Calculated properties

[SevenNet-l3i5+D3(BJ) (machine-learned potential)] SrMg₂I₆ (#12), sheet, 2 layers: cleaving energy = 0.2 J/m^2
[r²SCAN+D3(BJ)] SrI₂ (#166), sheet, 2 layers: cleaving energy = 0.2 J/m^2